Relaxed structures from a DFT study of F2 adsorbed on chlorinated rutile TiO2(110), with 2.6 terminal Cl and 2.6 bridging Cl per nm²

They can include metastable forms and reference structures, such as a clean host or a free molecule. Learned potentials proposed many of the starting structures, and made any amorphous part.

A slab (Cl6F2H12O75Ti36), relaxed in r2SCAN+rVV10 with the first 54 atoms held:
131
Lattice="10.9719 0 0 3.3121 10.4601 0 0 0 28" pbc="T T F"
H 0.694 0.504 5
H 3.074 2.247 5
H 5.455 3.991 5
H 7.835 5.734 5
H 10.216 7.477 5
H 12.597 9.221 5
H 6.2 1.511 5.433
O 2.484 1.582 5.391
O 4.865 3.325 5.391
H 8.581 3.255 5.433
H 10.962 4.998 5.433
O 7.245 5.068 5.391
H 2.371 6.741 5.433
O 9.626 6.812 5.391
H 4.751 8.485 5.433
O 12.007 8.555 5.391
H 7.132 10.228 5.433
O 3.415 10.299 5.391
O 6.676 0.872 6.001
O 9.057 2.615 6.001
O 11.438 4.358 6.001
O 2.846 6.102 6.001
O 5.227 7.845 6.001
O 7.608 9.588 6.001
Ti 0 0 7.27
Ti 5.486 0 7.27
O 9.032 0.152 7.27
O 4.321 1.591 7.27
Ti 2.381 1.743 7.27
Ti 7.867 1.743 7.27
O 11.413 1.895 7.27
O 6.701 3.335 7.27
Ti 4.761 3.487 7.27
Ti 10.247 3.487 7.27
O 2.821 3.639 7.27
O 9.082 5.078 7.27
Ti 1.656 5.23 7.27
Ti 7.142 5.23 7.27
O 5.202 5.382 7.27
O 11.463 6.821 7.27
Ti 4.037 6.973 7.27
Ti 9.523 6.973 7.27
O 7.583 7.125 7.27
O 2.871 8.565 7.27
Ti 6.417 8.717 7.27
Ti 11.903 8.717 7.27
O 9.963 8.869 7.27
O 5.252 10.308 7.27
O 6.676 0.872 8.538
O 9.057 2.615 8.538
O 11.438 4.358 8.538
O 2.846 6.102 8.538
O 5.227 7.845 8.538
O 7.608 9.588 8.538
O 2.416 1.743 9.284
O 4.773 3.466 9.291
O 7.163 5.218 9.277
O 9.562 6.983 9.296
O 11.905 8.702 9.3
O 3.324 10.449 9.274
Ti 1.213 0.86 10.402
Ti 5.967 4.355 10.445
O 8.627 0.72 10.536
O 11.001 2.449 10.529
O 7.131 2.758 10.541
O 2.421 4.196 10.531
O 9.501 4.489 10.535
O 4.804 5.94 10.523
Ti 8.42 6.156 10.469
O 7.18 7.689 10.523
O 3.308 7.991 10.536
Ti 13.039 9.525 10.488
Ti 7.615 9.579 10.534
O 5.684 9.736 10.535
Ti 6.691 0.859 10.572
O 4.758 1.017 10.557
Ti 3.612 2.639 10.585
Ti 9.077 2.616 10.557
Ti 11.454 4.356 10.596
Ti 2.858 6.104 10.561
O 11.897 6.244 10.551
O 9.562 9.444 10.561
Ti 5.24 7.831 10.66
Ti 10.732 7.832 10.721
O 0.025 0.007 11.791
O 2.385 1.726 11.799
O 4.787 3.488 11.831
O 7.147 5.214 11.786
O 9.51 6.951 11.828
O 11.944 8.729 11.838
O 11.44 4.362 12.491
O 2.874 6.106 12.493
O 5.243 7.825 12.546
O 7.606 9.55 12.499
O 6.721 0.883 12.575
O 9.053 2.605 12.567
Ti 7.162 5.229 13.561
Ti 3.344 10.456 13.573
Ti 7.911 1.728 13.698
Ti 2.396 1.764 13.652
O 2.833 3.612 13.749
O 4.332 1.577 13.776
O 11.442 1.885 13.818
Ti 4.788 3.465 13.812
O 9.062 5.062 13.836
O 11.453 6.836 13.831
Ti 3.947 6.891 13.831
O 7.56 7.074 13.836
O 2.921 8.6 13.838
Ti 6.465 8.751 13.833
O 9.982 8.852 13.82
O 5.255 10.308 13.82
O 9.089 0.175 13.855
O 6.717 3.337 13.893
Ti 10.393 3.578 13.872
Ti 1.675 5.256 13.938
O 5.245 5.359 13.873
Ti 8.725 10.353 13.864
Ti 9.524 6.958 14.038
Ti 11.934 8.711 14.012
O 11.484 4.37 15.026
O 2.852 6.102 15.013
O 7.598 9.563 14.995
Cl 6.665 0.795 15.636
Cl 9.115 2.646 15.649
Cl 5.24 7.833 15.671
F 11.989 8.727 15.763
Cl 4.414 3.342 16.211
Cl 9.451 6.935 16.242
F 1.092 0.772 16.346
Cl 2.495 1.844 16.284

A slab (Cl6F2H12O75Ti36), relaxed in r2SCAN+rVV10 with the first 54 atoms held:
131
Lattice="10.9719 0 0 3.3121 10.4601 0 0 0 28" pbc="T T F"
H 0.694 0.504 5
H 3.074 2.247 5
H 5.455 3.991 5
H 7.835 5.734 5
H 10.216 7.477 5
H 12.597 9.221 5
H 6.2 1.511 5.433
O 2.484 1.582 5.391
O 4.865 3.325 5.391
H 8.581 3.255 5.433
H 10.962 4.998 5.433
O 7.245 5.068 5.391
H 2.371 6.741 5.433
O 9.626 6.812 5.391
H 4.751 8.485 5.433
O 12.007 8.555 5.391
H 7.132 10.228 5.433
O 3.415 10.299 5.391
O 6.676 0.872 6.001
O 9.057 2.615 6.001
O 11.438 4.358 6.001
O 2.846 6.102 6.001
O 5.227 7.845 6.001
O 7.608 9.588 6.001
Ti 0 0 7.27
Ti 5.486 0 7.27
O 9.032 0.152 7.27
O 4.321 1.591 7.27
Ti 2.381 1.743 7.27
Ti 7.867 1.743 7.27
O 11.413 1.895 7.27
O 6.701 3.335 7.27
Ti 4.761 3.487 7.27
Ti 10.247 3.487 7.27
O 2.821 3.639 7.27
O 9.082 5.078 7.27
Ti 1.656 5.23 7.27
Ti 7.142 5.23 7.27
O 5.202 5.382 7.27
O 11.463 6.821 7.27
Ti 4.037 6.973 7.27
Ti 9.523 6.973 7.27
O 7.583 7.125 7.27
O 2.871 8.565 7.27
Ti 6.417 8.717 7.27
Ti 11.903 8.717 7.27
O 9.963 8.869 7.27
O 5.252 10.308 7.27
O 6.676 0.872 8.538
O 9.057 2.615 8.538
O 11.438 4.358 8.538
O 2.846 6.102 8.538
O 5.227 7.845 8.538
O 7.608 9.588 8.538
O 0.037 0.009 9.277
O 2.407 1.74 9.305
O 4.763 3.454 9.275
O 7.169 5.218 9.272
O 9.54 6.959 9.27
O 11.924 8.713 9.271
Ti 13.142 9.599 10.41
O 8.625 0.723 10.534
Ti 9.045 2.625 10.497
O 2.405 4.204 10.545
Ti 5.859 4.278 10.509
O 9.505 4.487 10.544
O 4.795 5.945 10.518
Ti 2.851 6.108 10.518
Ti 8.335 6.097 10.46
O 11.896 6.24 10.532
O 7.176 7.686 10.527
O 3.3 7.98 10.53
O 9.566 9.439 10.531
Ti 7.592 9.59 10.517
Ti 6.694 0.829 10.565
O 4.766 1.003 10.562
O 10.996 2.464 10.56
Ti 3.529 2.559 10.583
O 7.144 2.753 10.551
Ti 11.464 4.333 10.564
Ti 5.239 7.817 10.646
Ti 10.663 7.778 10.565
O 5.69 9.722 10.555
Ti 1.183 0.851 10.675
O 2.403 1.722 11.844
O 4.794 3.502 11.817
O 7.16 5.219 11.776
O 9.541 6.971 11.796
O 11.918 8.711 11.777
O 14.272 10.439 11.805
O 11.439 4.376 12.535
O 2.88 6.103 12.497
O 7.628 9.552 12.502
O 6.71 0.874 12.572
O 9.073 2.594 12.594
O 5.227 7.819 12.551
Ti 7.175 5.238 13.549
Ti 11.894 8.725 13.551
Ti 7.845 1.732 13.718
Ti 10.342 3.461 13.713
O 9.012 0.123 13.833
O 4.375 1.598 13.817
O 11.429 1.894 13.787
O 6.754 3.34 13.84
O 2.845 3.612 13.81
O 9.09 5.072 13.817
Ti 1.771 5.283 13.835
O 5.269 5.399 13.806
O 11.487 6.845 13.846
Ti 3.991 6.91 13.841
O 7.585 7.083 13.832
O 2.841 8.538 13.845
Ti 6.471 8.758 13.802
O 9.998 8.861 13.829
O 5.243 10.265 13.768
Ti 8.703 10.367 13.869
Ti 2.424 1.721 13.952
Ti 4.782 3.497 13.966
Ti 9.548 6.936 14.014
Ti 3.318 10.42 13.952
O 2.864 6.065 15
O 7.586 9.572 14.994
O 11.489 4.376 15.093
Cl 9.14 2.684 15.613
Cl 6.7 0.795 15.651
F 2.395 1.634 15.705
Cl 5.246 7.819 15.667
F 3.312 10.458 15.71
Cl 4.806 3.618 16.188
Cl 9.508 6.971 16.235
Cl 11.782 4.172 16.71

A slab (Cl6F2H12O75Ti36), relaxed in r2SCAN+rVV10 with the first 54 atoms held:
131
Lattice="10.9719 0 0 3.3121 10.4601 0 0 0 28" pbc="T T F"
H 0.694 0.504 5
H 3.074 2.247 5
H 5.455 3.991 5
H 7.835 5.734 5
H 10.216 7.477 5
H 12.597 9.221 5
H 6.2 1.511 5.433
O 2.484 1.582 5.391
O 4.865 3.325 5.391
H 8.581 3.255 5.433
H 10.962 4.998 5.433
O 7.245 5.068 5.391
H 2.371 6.741 5.433
O 9.626 6.812 5.391
H 4.751 8.485 5.433
O 12.007 8.555 5.391
H 7.132 10.228 5.433
O 3.415 10.299 5.391
O 6.676 0.872 6.001
O 9.057 2.615 6.001
O 11.438 4.358 6.001
O 2.846 6.102 6.001
O 5.227 7.845 6.001
O 7.608 9.588 6.001
Ti 0 0 7.27
Ti 5.486 0 7.27
O 9.032 0.152 7.27
O 4.321 1.591 7.27
Ti 2.381 1.743 7.27
Ti 7.867 1.743 7.27
O 11.413 1.895 7.27
O 6.701 3.335 7.27
Ti 4.761 3.487 7.27
Ti 10.247 3.487 7.27
O 2.821 3.639 7.27
O 9.082 5.078 7.27
Ti 1.656 5.23 7.27
Ti 7.142 5.23 7.27
O 5.202 5.382 7.27
O 11.463 6.821 7.27
Ti 4.037 6.973 7.27
Ti 9.523 6.973 7.27
O 7.583 7.125 7.27
O 2.871 8.565 7.27
Ti 6.417 8.717 7.27
Ti 11.903 8.717 7.27
O 9.963 8.869 7.27
O 5.252 10.308 7.27
O 6.676 0.872 8.538
O 9.057 2.615 8.538
O 11.438 4.358 8.538
O 2.846 6.102 8.538
O 5.227 7.845 8.538
O 7.608 9.588 8.538
O 2.428 1.744 9.297
O 4.772 3.458 9.3
O 7.157 5.204 9.269
O 9.558 6.97 9.276
O 11.914 8.701 9.287
O 3.336 10.45 9.276
Ti 1.282 0.895 10.448
Ti 8.368 6.094 10.367
O 8.63 0.712 10.529
O 11.001 2.45 10.527
O 2.421 4.202 10.539
Ti 5.888 4.289 10.487
O 9.505 4.492 10.545
O 4.801 5.941 10.526
O 11.89 6.242 10.541
O 7.19 7.683 10.51
O 3.312 7.99 10.543
O 9.566 9.434 10.544
Ti 7.628 9.559 10.531
Ti 13.101 9.56 10.472
O 5.691 9.725 10.544
Ti 6.679 0.871 10.569
O 4.765 1.004 10.579
Ti 9.09 2.597 10.551
O 7.139 2.752 10.555
Ti 11.46 4.353 10.595
Ti 2.867 6.084 10.558
Ti 10.801 7.878 10.62
Ti 3.578 2.602 10.733
Ti 5.243 7.828 10.652
O 2.377 1.715 11.837
O 4.797 3.495 11.844
O 7.165 5.254 11.776
O 9.514 6.965 11.805
O 11.934 8.713 11.814
O 3.319 10.457 11.773
O 11.475 4.345 12.5
O 2.858 6.088 12.5
O 7.612 9.531 12.512
O 6.717 0.869 12.579
O 9.072 2.577 12.562
O 5.273 7.813 12.55
Ti 7.164 5.209 13.54
Ti 3.324 10.45 13.541
Ti 9.581 6.959 13.627
Ti 7.896 1.744 13.686
O 11.416 1.853 13.822
O 6.758 3.342 13.842
O 9.095 5.058 13.786
O 5.263 5.383 13.81
Ti 3.947 6.88 13.807
O 2.902 8.584 13.834
Ti 6.455 8.752 13.841
O 9.977 8.836 13.818
O 5.224 10.264 13.815
O 9.078 0.151 13.868
O 4.347 1.592 13.862
O 2.862 3.592 13.876
Ti 10.396 3.572 13.856
O 11.443 6.814 13.865
Ti 8.7 10.382 13.874
Ti 2.38 1.723 14.033
Ti 4.793 3.492 14.043
Ti 1.704 5.21 13.967
O 7.612 7.064 13.973
Ti 11.928 8.721 14.034
O 11.473 4.358 15.036
O 2.872 6.096 15.017
O 7.585 9.577 15.005
Cl 6.681 0.78 15.64
Cl 9.112 2.645 15.644
Cl 5.218 7.834 15.678
F 11.932 8.681 15.789
Cl 2.262 1.587 16.236
Cl 4.901 3.665 16.246
Cl 8.846 6.962 16.177
F 9.998 6.781 17.331

A slab (Cl6F2H12O75Ti36), relaxed in r2SCAN+rVV10 with the first 54 atoms held:
131
Lattice="10.9719 0 0 3.3121 10.4601 0 0 0 28" pbc="T T F"
H 0.694 0.504 5
H 3.074 2.247 5
H 5.455 3.991 5
H 7.835 5.734 5
H 10.216 7.477 5
H 12.597 9.221 5
H 6.2 1.511 5.433
O 2.484 1.582 5.391
O 4.865 3.325 5.391
H 8.581 3.255 5.433
H 10.962 4.998 5.433
O 7.245 5.068 5.391
H 2.371 6.741 5.433
O 9.626 6.812 5.391
H 4.751 8.485 5.433
O 12.007 8.555 5.391
H 7.132 10.228 5.433
O 3.415 10.299 5.391
O 6.676 0.872 6.001
O 9.057 2.615 6.001
O 11.438 4.358 6.001
O 2.846 6.102 6.001
O 5.227 7.845 6.001
O 7.608 9.588 6.001
Ti 0 0 7.27
Ti 5.486 0 7.27
O 9.032 0.152 7.27
O 4.321 1.591 7.27
Ti 2.381 1.743 7.27
Ti 7.867 1.743 7.27
O 11.413 1.895 7.27
O 6.701 3.335 7.27
Ti 4.761 3.487 7.27
Ti 10.247 3.487 7.27
O 2.821 3.639 7.27
O 9.082 5.078 7.27
Ti 1.656 5.23 7.27
Ti 7.142 5.23 7.27
O 5.202 5.382 7.27
O 11.463 6.821 7.27
Ti 4.037 6.973 7.27
Ti 9.523 6.973 7.27
O 7.583 7.125 7.27
O 2.871 8.565 7.27
Ti 6.417 8.717 7.27
Ti 11.903 8.717 7.27
O 9.963 8.869 7.27
O 5.252 10.308 7.27
O 6.676 0.872 8.538
O 9.057 2.615 8.538
O 11.438 4.358 8.538
O 2.846 6.102 8.538
O 5.227 7.845 8.538
O 7.608 9.588 8.538
O 2.406 1.738 9.293
O 4.768 3.469 9.281
O 7.17 5.229 9.27
O 9.557 6.975 9.3
O 11.9 8.691 9.294
O 3.336 10.45 9.279
Ti 5.962 4.342 10.37
Ti 13.053 9.537 10.44
O 8.632 0.72 10.52
Ti 1.232 0.872 10.485
O 4.753 1.014 10.541
O 10.999 2.45 10.534
Ti 9.082 2.604 10.546
O 7.132 2.764 10.525
O 2.421 4.2 10.536
O 9.507 4.492 10.544
O 4.803 5.938 10.534
Ti 8.434 6.156 10.489
O 7.182 7.691 10.539
O 3.309 7.986 10.543
Ti 7.626 9.568 10.533
O 5.686 9.73 10.547
Ti 6.678 0.869 10.559
Ti 3.52 2.563 10.623
Ti 11.451 4.363 10.6
Ti 2.867 6.088 10.559
O 11.896 6.239 10.561
O 9.557 9.437 10.552
Ti 5.235 7.836 10.658
Ti 10.745 7.843 10.731
O 2.391 1.731 11.825
O 4.789 3.478 11.823
O 7.142 5.21 11.78
O 9.518 6.954 11.843
O 11.945 8.731 11.832
O 3.326 10.456 11.78
O 6.701 0.891 12.507
O 11.453 4.34 12.516
O 2.865 6.089 12.512
O 7.623 9.592 12.522
O 9.048 2.599 12.556
O 5.251 7.836 12.56
Ti 7.153 5.229 13.544
Ti 3.331 10.451 13.548
Ti 4.783 3.454 13.639
Ti 7.883 1.728 13.659
O 9.075 0.169 13.834
O 9.058 5.056 13.844
Ti 3.945 6.894 13.818
O 7.566 7.085 13.831
O 2.919 8.597 13.843
Ti 6.486 8.759 13.823
O 9.986 8.86 13.849
O 5.239 10.295 13.843
O 4.355 1.611 13.912
O 11.416 1.864 13.852
O 6.712 3.333 13.87
O 2.868 3.61 13.881
Ti 10.384 3.569 13.87
O 5.239 5.362 13.86
O 11.455 6.831 13.854
Ti 8.748 10.373 13.897
Ti 1.674 5.246 13.974
Ti 9.527 6.947 14.042
Ti 11.926 8.721 14.01
Ti 2.378 1.745 14.073
F 6.7 0.825 15.034
O 11.457 4.356 15.044
O 2.869 6.096 15.032
O 7.631 9.58 15.012
Cl 9.021 2.576 15.641
Cl 5.255 7.839 15.675
F 11.979 8.765 15.765
Cl 2.291 1.664 16.281
Cl 9.439 6.921 16.25
Cl 4.89 4.031 16.446
Cl 5.535 2.463 17.493

A slab (Cl6F2H12O75Ti36), relaxed in r2SCAN+rVV10 with the first 54 atoms held:
131
Lattice="10.9719 0 0 3.3121 10.4601 0 0 0 28" pbc="T T F"
H 0.694 0.504 5
H 3.074 2.247 5
H 5.455 3.991 5
H 7.835 5.734 5
H 10.216 7.477 5
H 12.597 9.221 5
H 6.2 1.511 5.433
O 2.484 1.582 5.391
O 4.865 3.325 5.391
H 8.581 3.255 5.433
H 10.962 4.998 5.433
O 7.245 5.068 5.391
H 2.371 6.741 5.433
O 9.626 6.812 5.391
H 4.751 8.485 5.433
O 12.007 8.555 5.391
H 7.132 10.228 5.433
O 3.415 10.299 5.391
O 6.676 0.872 6.001
O 9.057 2.615 6.001
O 11.438 4.358 6.001
O 2.846 6.102 6.001
O 5.227 7.845 6.001
O 7.608 9.588 6.001
Ti 0 0 7.27
Ti 5.486 0 7.27
O 9.032 0.152 7.27
O 4.321 1.591 7.27
Ti 2.381 1.743 7.27
Ti 7.867 1.743 7.27
O 11.413 1.895 7.27
O 6.701 3.335 7.27
Ti 4.761 3.487 7.27
Ti 10.247 3.487 7.27
O 2.821 3.639 7.27
O 9.082 5.078 7.27
Ti 1.656 5.23 7.27
Ti 7.142 5.23 7.27
O 5.202 5.382 7.27
O 11.463 6.821 7.27
Ti 4.037 6.973 7.27
Ti 9.523 6.973 7.27
O 7.583 7.125 7.27
O 2.871 8.565 7.27
Ti 6.417 8.717 7.27
Ti 11.903 8.717 7.27
O 9.963 8.869 7.27
O 5.252 10.308 7.27
O 6.676 0.872 8.538
O 9.057 2.615 8.538
O 11.438 4.358 8.538
O 2.846 6.102 8.538
O 5.227 7.845 8.538
O 7.608 9.588 8.538
O 0.03 0.002 9.268
O 2.417 1.745 9.3
O 4.763 3.457 9.296
O 7.162 5.218 9.277
O 9.546 6.971 9.287
O 11.908 8.703 9.277
Ti 5.908 4.311 10.444
Ti 13.108 9.575 10.361
O 8.628 0.71 10.531
Ti 1.297 0.928 10.491
O 10.999 2.452 10.538
O 7.137 2.752 10.544
O 2.418 4.205 10.545
O 9.504 4.49 10.541
O 4.801 5.949 10.529
Ti 8.361 6.118 10.484
O 11.894 6.248 10.535
O 7.179 7.688 10.533
O 3.297 7.994 10.528
O 9.566 9.438 10.545
Ti 7.612 9.588 10.532
O 5.689 9.733 10.541
Ti 6.696 0.851 10.572
O 4.765 1.009 10.573
Ti 9.07 2.622 10.55
Ti 11.464 4.345 10.595
Ti 2.857 6.097 10.559
Ti 10.669 7.778 10.612
Ti 3.603 2.622 10.734
Ti 5.234 7.834 10.651
O 2.383 1.723 11.845
O 4.803 3.502 11.837
O 7.165 5.218 11.776
O 9.53 6.962 11.813
O 11.927 8.723 11.812
O 3.307 10.44 11.773
O 11.462 4.366 12.501
O 2.855 6.108 12.5
O 5.224 7.845 12.544
O 7.614 9.568 12.51
O 6.713 0.873 12.582
O 9.061 2.595 12.565
Ti 0.015 0.002 13.538
Ti 7.166 5.225 13.546
Ti 11.882 8.73 13.615
Ti 7.89 1.757 13.691
O 11.407 1.865 13.817
O 9.08 5.077 13.838
O 5.263 5.398 13.801
Ti 3.953 6.884 13.819
O 7.579 7.086 13.838
Ti 6.474 8.74 13.816
O 5.218 10.278 13.817
O 9.06 0.147 13.859
O 4.341 1.602 13.877
O 6.749 3.347 13.85
O 2.853 3.602 13.867
Ti 10.396 3.582 13.858
O 11.472 6.864 13.879
O 2.869 8.586 13.873
O 9.993 8.861 13.859
Ti 8.685 10.408 13.889
Ti 2.373 1.731 14.044
Ti 4.782 3.509 14.034
Ti 1.692 5.238 13.962
Ti 9.534 6.96 14.072
O 11.473 4.37 15.032
O 2.878 6.09 15.021
O 7.582 9.567 15
Cl 9.118 2.642 15.645
Cl 6.682 0.786 15.655
Cl 5.241 7.827 15.666
F 12.693 8.703 15.894
Cl 2.245 1.604 16.246
Cl 4.886 3.685 16.238
Cl 9.454 6.935 16.277
F 11.859 8.864 17.054

A slab (Cl6F2H12O75Ti36), relaxed in r2SCAN+rVV10 with the first 54 atoms held:
131
Lattice="10.9719 0 0 3.3121 10.4601 0 0 0 28" pbc="T T F"
H 0.694 0.504 5
H 3.074 2.247 5
H 5.455 3.991 5
H 7.835 5.734 5
H 10.216 7.477 5
H 12.597 9.221 5
H 6.2 1.511 5.433
O 2.484 1.582 5.391
O 4.865 3.325 5.391
H 8.581 3.255 5.433
H 10.962 4.998 5.433
O 7.245 5.068 5.391
H 2.371 6.741 5.433
O 9.626 6.812 5.391
H 4.751 8.485 5.433
O 12.007 8.555 5.391
H 7.132 10.228 5.433
O 3.415 10.299 5.391
O 6.676 0.872 6.001
O 9.057 2.615 6.001
O 11.438 4.358 6.001
O 2.846 6.102 6.001
O 5.227 7.845 6.001
O 7.608 9.588 6.001
Ti 0 0 7.27
Ti 5.486 0 7.27
O 9.032 0.152 7.27
O 4.321 1.591 7.27
Ti 2.381 1.743 7.27
Ti 7.867 1.743 7.27
O 11.413 1.895 7.27
O 6.701 3.335 7.27
Ti 4.761 3.487 7.27
Ti 10.247 3.487 7.27
O 2.821 3.639 7.27
O 9.082 5.078 7.27
Ti 1.656 5.23 7.27
Ti 7.142 5.23 7.27
O 5.202 5.382 7.27
O 11.463 6.821 7.27
Ti 4.037 6.973 7.27
Ti 9.523 6.973 7.27
O 7.583 7.125 7.27
O 2.871 8.565 7.27
Ti 6.417 8.717 7.27
Ti 11.903 8.717 7.27
O 9.963 8.869 7.27
O 5.252 10.308 7.27
O 6.676 0.872 8.538
O 9.057 2.615 8.538
O 11.438 4.358 8.538
O 2.846 6.102 8.538
O 5.227 7.845 8.538
O 7.608 9.588 8.538
O 2.426 1.746 9.297
O 4.771 3.459 9.299
O 7.155 5.205 9.268
O 9.557 6.972 9.275
O 11.915 8.702 9.287
O 3.335 10.452 9.276
Ti 8.362 6.098 10.365
O 8.631 0.716 10.532
Ti 1.279 0.9 10.45
O 10.998 2.45 10.528
O 2.418 4.201 10.538
Ti 5.886 4.289 10.489
O 9.506 4.494 10.539
O 4.803 5.943 10.526
O 11.891 6.243 10.542
O 7.189 7.683 10.518
O 3.308 7.99 10.54
O 9.564 9.433 10.543
Ti 7.626 9.563 10.534
Ti 13.103 9.563 10.472
O 5.691 9.727 10.542
Ti 6.681 0.867 10.571
O 4.766 1.006 10.579
Ti 9.085 2.602 10.55
O 7.136 2.75 10.555
Ti 11.457 4.355 10.59
Ti 2.869 6.08 10.556
Ti 10.803 7.878 10.617
Ti 3.576 2.6 10.733
Ti 5.238 7.833 10.651
O 2.376 1.716 11.838
O 4.793 3.496 11.845
O 7.175 5.234 11.772
O 9.52 6.962 11.802
O 11.927 8.725 11.813
O 3.32 10.458 11.774
O 11.466 4.338 12.5
O 2.866 6.084 12.496
O 5.255 7.825 12.545
O 7.617 9.548 12.514
O 6.716 0.859 12.585
O 9.067 2.595 12.568
Ti 7.159 5.218 13.537
Ti 3.327 10.447 13.544
Ti 9.558 6.959 13.62
Ti 7.891 1.745 13.688
O 11.415 1.861 13.832
O 6.75 3.34 13.845
O 9.087 5.07 13.834
O 5.261 5.388 13.806
O 11.46 6.824 13.801
Ti 3.945 6.89 13.805
O 2.905 8.586 13.831
Ti 6.477 8.728 13.833
O 5.224 10.267 13.817
O 9.077 0.154 13.865
O 4.345 1.595 13.874
O 2.852 3.594 13.881
Ti 10.402 3.561 13.855
O 7.607 7.076 13.88
O 9.963 8.82 13.867
Ti 8.694 10.389 13.892
Ti 2.383 1.712 14.04
Ti 4.785 3.502 14.044
Ti 1.7 5.223 13.956
Ti 11.922 8.713 14.021
O 11.446 4.403 15.04
O 2.862 6.105 15.012
O 7.581 9.568 15.01
Cl 6.682 0.786 15.649
Cl 9.116 2.642 15.651
Cl 5.236 7.817 15.67
F 11.956 8.663 15.778
Cl 2.259 1.59 16.245
Cl 4.895 3.678 16.247
Cl 9.705 6.529 16.382
F 9.213 7.935 17.039

A slab (Cl6F2H12O75Ti36), relaxed in r2SCAN+rVV10 with the first 54 atoms held:
131
Lattice="10.9719 0 0 3.3121 10.4601 0 0 0 28" pbc="T T F"
H 0.694 0.504 5
H 3.074 2.247 5
H 5.455 3.991 5
H 7.835 5.734 5
H 10.216 7.477 5
H 12.597 9.221 5
H 6.2 1.511 5.433
O 2.484 1.582 5.391
O 4.865 3.325 5.391
H 8.581 3.255 5.433
H 10.962 4.998 5.433
O 7.245 5.068 5.391
H 2.371 6.741 5.433
O 9.626 6.812 5.391
H 4.751 8.485 5.433
O 12.007 8.555 5.391
H 7.132 10.228 5.433
O 3.415 10.299 5.391
O 6.676 0.872 6.001
O 9.057 2.615 6.001
O 11.438 4.358 6.001
O 2.846 6.102 6.001
O 5.227 7.845 6.001
O 7.608 9.588 6.001
Ti 0 0 7.27
Ti 5.486 0 7.27
O 9.032 0.152 7.27
O 4.321 1.591 7.27
Ti 2.381 1.743 7.27
Ti 7.867 1.743 7.27
O 11.413 1.895 7.27
O 6.701 3.335 7.27
Ti 4.761 3.487 7.27
Ti 10.247 3.487 7.27
O 2.821 3.639 7.27
O 9.082 5.078 7.27
Ti 1.656 5.23 7.27
Ti 7.142 5.23 7.27
O 5.202 5.382 7.27
O 11.463 6.821 7.27
Ti 4.037 6.973 7.27
Ti 9.523 6.973 7.27
O 7.583 7.125 7.27
O 2.871 8.565 7.27
Ti 6.417 8.717 7.27
Ti 11.903 8.717 7.27
O 9.963 8.869 7.27
O 5.252 10.308 7.27
O 6.676 0.872 8.538
O 9.057 2.615 8.538
O 11.438 4.358 8.538
O 2.846 6.102 8.538
O 5.227 7.845 8.538
O 7.608 9.588 8.538
O 2.429 1.744 9.298
O 4.774 3.471 9.303
O 7.152 5.212 9.273
O 9.548 6.972 9.284
O 11.916 8.697 9.289
O 3.337 10.446 9.28
Ti 8.363 6.093 10.392
O 8.628 0.707 10.511
Ti 1.271 0.894 10.457
O 11.008 2.451 10.509
Ti 9.094 2.599 10.54
O 7.13 2.75 10.544
O 2.421 4.202 10.541
Ti 5.909 4.303 10.483
O 9.511 4.498 10.533
O 4.8 5.944 10.543
O 11.889 6.24 10.543
O 7.189 7.688 10.534
O 3.306 7.989 10.545
O 9.561 9.431 10.54
Ti 7.633 9.559 10.533
Ti 13.088 9.567 10.477
O 5.692 9.731 10.544
Ti 6.678 0.873 10.57
O 4.765 1.011 10.57
Ti 11.456 4.355 10.607
Ti 2.868 6.084 10.559
Ti 10.798 7.873 10.616
Ti 3.562 2.592 10.701
Ti 5.232 7.841 10.657
O 0.008 0.003 11.779
O 2.378 1.727 11.837
O 7.175 5.231 11.778
O 9.531 6.962 11.821
O 11.923 8.717 11.821
O 4.788 3.491 11.858
O 9.092 2.571 12.489
O 11.457 4.324 12.514
O 2.832 6.085 12.506
O 5.241 7.853 12.55
O 7.628 9.58 12.522
O 6.73 0.853 12.566
Ti 7.911 1.763 13.645
Ti 7.151 5.215 13.575
Ti 9.542 6.945 13.64
Ti 3.327 10.436 13.55
O 6.757 3.33 13.781
O 9.092 5.066 13.796
O 5.248 5.397 13.766
Ti 3.94 6.873 13.801
O 7.593 7.1 13.816
O 2.892 8.583 13.836
Ti 6.489 8.729 13.822
O 5.236 10.286 13.828
O 9.087 0.154 13.871
O 4.36 1.601 13.877
O 11.415 1.844 13.879
Ti 4.767 3.475 13.884
Ti 10.373 3.546 13.876
O 2.864 3.599 13.888
O 11.432 6.811 13.882
O 9.968 8.829 13.88
Ti 8.723 10.377 13.907
Ti 1.67 5.224 13.979
Ti 11.921 8.721 14.044
Ti 2.371 1.705 14.061
F 9.09 2.64 15.021
O 11.442 4.33 15.05
O 2.86 6.093 15.017
O 7.606 9.572 15.016
Cl 6.777 0.879 15.63
Cl 5.211 7.866 15.653
F 11.947 8.678 15.8
Cl 5.064 3.772 16.21
Cl 2.356 1.633 16.27
Cl 7.29 5.231 16.331
Cl 8.989 6.48 16.48
